{"formula": "GaN(0001) with F:Ga(top) = 3:4", "case": "reaction Ga(NMe2)* + F* + Ga(NMe2)3(g) → Ga(NMe2)2* + GaF(NMe2)2(g) at a top Ga atom (originally bonded to 3 N and 3 F), 1.40 nm² supercell", "xc": "rev-vdW-DF2//r²SCAN+rVV10", "remark": "not checked against measurements; a state may be metastable; the polar slab has an unscreened field", "ligand-uptake reaction energy [eV]": -0.34}
{"formula": "amorphous ZrF4", "case": "reaction Zr(OCH3)3* + F* + Si(CH3)3(OCH3)(g) → Zr(OCH3)4* + SiF(CH3)3(g) at a top Zr atom (originally bonded to 6 F), 1.39 nm² cell", "xc": "r²SCAN+rVV10", "remark": "not checked against measurements; a state may be metastable; one site of one small amorphous model", "ligand-uptake reaction energy [eV]": 0.15}
{"formula": "clean Y₂O₃(111) surface of the bixbyite phase", "case": "reaction YCl3(py)* + pyridine(g) → YCl3(py)2* (py = pyridine) at a top Y atom (originally bonded to 5 O), 1.94 nm² supercell", "xc": "rev-vdW-DF2//r²SCAN+rVV10", "remark": "not checked against measurements; a state may be metastable", "ligand-uptake reaction energy [eV]": -0.49}
{"formula": "CoCl₂(10-14) with a single extra CoCl₂ formula unit", "case": "reaction Co* + Cl* + HCOOH(g) → Co(HCOO)* + HCl(g) at the added Co atom (originally bonded to 4 Cl), 1.49 nm² supercell", "xc": "rev-vdW-DF2//r²SCAN+rVV10", "remark": "not checked against measurements; its electronic state is in doubt", "ligand-uptake reaction energy [eV]": -0.12}
{"formula": "β-Si3N4(0001) with 6.0 F and 6.0 NH per nm²", "case": "reaction Si* + F* + H(Me2amd)(g) → Si(Me2amd)* + HF(g) (Me2amd = N,N'-dimethylacetamidinate) at a top Si atom (originally bonded to 3 N and 1 F), 1.50 nm² cell", "xc": "rev-vdW-DF2//r²SCAN+rVV10", "remark": "not checked against measurements", "ligand-uptake reaction energy [eV]": 1.00}
{"formula": "fluorinated anatase TiO₂(101), with 10.3 F per nm²", "case": "reaction Ti(NMe2)3* + F* + HNMe2(g) → Ti(NMe2)4* + HF(g) at a top Ti atom (originally bonded to 4 O and 2 F), 1.16 nm² supercell", "xc": "RPBE//r²SCAN+rVV10", "remark": "not checked against measurements; a state may be metastable", "ligand-uptake reaction energy [eV]": 3.20}
{"formula": "β-ZrF₄ (-111) facet", "case": "reaction Zr(OCH3)2* + F* + CH3OH(g) → Zr(OCH3)3* + HF(g) at a top Zr atom (originally bonded to 6 F), 1.80 nm² supercell", "xc": "r²SCAN+rVV10", "remark": "not checked against measurements; a state may be metastable", "ligand-uptake reaction energy [eV]": 0.41}
{"formula": "CuI (110)", "case": "reaction Cu* + PMe3(g) → Cu(PMe3)* at a top Cu atom (originally bonded to 3 I), 1.52 nm² supercell", "xc": "r²SCAN+rVV10", "remark": "not checked against measurements; includes a rearrangement of the surface", "ligand-uptake reaction energy [eV]": -1.42}
{"formula": "(11-20) facet of α-AlF₃", "case": "reaction Al* + F* + SiBr4(g) → AlBr* + SiFBr3(g) at a top Al atom (originally bonded to 5 F), 1.39 nm² supercell", "xc": "HSE06-D3(BJ)//r²SCAN+rVV10", "remark": "not checked against measurements", "ligand-uptake reaction energy [eV]": -0.26}
{"formula": "YF₃(010) with a single extra YF₃ formula unit", "case": "reaction Y(CH3)* + F* + Al(CH3)3(g) → Y(CH3)2* + AlF(CH3)2(g) at the added Y atom (originally bonded to 6 F), 1.66 nm² supercell", "xc": "ωB97M-V//r²SCAN+rVV10", "remark": "not checked against measurements", "ligand-uptake reaction energy [eV]": 0.89}
{"formula": "fluorinated β-Ga2O3(010), with 11.6 F per nm²", "case": "reaction Ga* + en(g) → Ga(en)* (en = ethylenediamine) at a top Ga atom (originally bonded to 3 F and 2 O), 1.37 nm² cell", "xc": "ωB97M-V//r²SCAN+rVV10", "remark": "not checked against measurements; the surface is metastable, as it has a lower form", "ligand-uptake reaction energy [eV]": -3.35}
{"formula": "SnF4(001)", "case": "reaction SnI* + F* + HI(g) → SnI2* + HF(g) at a top Sn atom (originally bonded to 6 F), 1.65 nm² cell", "xc": "rev-vdW-DF2//r²SCAN+rVV10", "remark": "not checked against measurements; a state may be metastable", "ligand-uptake reaction energy [eV]": 0.50}
{"formula": "ZnF₂ (101)", "case": "reaction Zn* + F* + Al(CH3)3(g) → Zn(CH3)* + AlF(CH3)2(g) at a top Zn atom (originally bonded to 5 F), 1.32 nm² supercell", "xc": "rev-vdW-DF2//r²SCAN+rVV10", "remark": "not checked against measurements", "ligand-uptake reaction energy [eV]": -0.30}
{"formula": "CoO(100) at zero adsorbate coverage", "case": "reaction Co* + CH3COOH(g) → Co(CH3COO)* + H* (on O) at a top Co atom (originally bonded to 5 O), 1.42 nm² supercell", "xc": "rev-vdW-DF2//r²SCAN+rVV10", "remark": "not checked against measurements; its electronic state is in doubt", "ligand-uptake reaction energy [eV]": -1.38}
{"formula": "fluorinated bixbyite In₂O₃(111) with 3.4 F/nm²", "case": "reaction In* + THF(g) → In(THF)* at a top In atom (originally bonded to 3 O and 3 F), 1.78 nm² supercell", "xc": "RPBE//r²SCAN+rVV10", "remark": "not checked against measurements; a state may be metastable", "ligand-uptake reaction energy [eV]": 0.46}
{"formula": "fivefold-coordinated site on ScF₃(100)", "case": "reaction Sc(OH)* + F* + H2O(g) → Sc(OH)2* + HF(g) at a top Sc atom (originally bonded to 5 F), 1.62 nm² supercell", "xc": "rev-vdW-DF2//r²SCAN+rVV10", "remark": "not checked against measurements; includes a rearrangement of the surface", "ligand-uptake reaction energy [eV]": 0.49}